Calculated properties

HSE06 hybrid DFT predicts that substitutional Ge on the In site in freestanding InSe monolayer has a stable charge state at midgap Fermi level of 1 e, a highest accessible stable charge state q of 1 e and a smallest stable q (signed) of -1 e.
HSE06 hybrid DFT predicts that Y substituting for W in free-standing monolayer 2H-WS₂ (remark: a further charge may be stable) has a stable charge state at midgap Fermi level of -1 e, a highest accessible stable charge state q of 0.00 e and a smallest stable q (signed) of -2 e.
HSE06 hybrid DFT gives substitutional Br on the Te site in freestanding GaTe monolayer a stable charge state at midgap Fermi level of 1 e, a highest accessible stable charge state q of 1 e and a smallest stable q (signed) of -1 e.
r2SCAN+rVV10 gives intralayer interstitial Ni in free-standing monolayer MoSe₂ (2H phase) a stable charge state at midgap Fermi level of 0.00 e.
rev-vdW-DF2 predicts that Pt-site Ag in free-standing 1T-PtS₂ single layer has a stable charge state at midgap Fermi level of 0.00 e.
rev-vdW-DF2 predicts that Mn on Mo's site in free-standing monolayer 2H-MoTe2 has a stable charge state at midgap Fermi level of 0.00 e.
dielectric-dependent range-separated hybrid r2SCAN predicts that Hf adatom on freestanding monolayer 1T-PtSe₂ has a stable charge state at midgap Fermi level of 0.00 e, a highest accessible stable charge state q of 1 e and a smallest stable q (signed) of -1 e.
dielectric-dependent range-separated hybrid r2SCAN gives C on As's site in free-standing monolayer arsenene (buckled honeycomb) a stable charge state at midgap Fermi level of 0.00 e, a highest accessible stable charge state q of 1 e and a smallest stable q (signed) of -1 e.